Calculated properties

an O vacancy with added 2 F near the interface of amorphous HfO2 on amorphous SiO2 (2.0 Å into the amorphous HfO2 from interface 1) was studied in DFT (r2SCAN) (remark: one site in one model; shallow levels aren't counted), where its stable charge state at the VBM of amorphous HfO<sub>2</sub> equals 2 e and its stable charge state with the Fermi level at the conduction band minimum of a-HfO<sub>2</sub> equals 0.00 e.